Computed values

Y2AsSb [P63/mmc], (11-20) surface, 10.4 Å film by DFT-r2SCAN => E_vac − EF 3.94 eV